Simulation summary

Task: estimate the HSE06 result for F10 Ga2 Ge1 Pb1 (space group C2) (remark: doubtful: it includes the strain energy of another functional's geometry).
Answer: alloy formation enthalpy from the C2/c parent compounds PbGaF5 and GeGaF5 13.45 meV per atom